Simulation summary

NbZrB4 (P6/mmm) by PET-OMAD-S (machine-learned potential) -> formation energy -0.95 eV atom⁻¹